Calculated properties

* YPtAu2 (P4/mmm): HSE06 (remark: without LO-TO splitting) ω_max(Γ) 159 cm-1
* PtIn4 (Pm-3m): SOGGA (remark: without LO-TO splitting) ω_max(Γ) 250 cm-1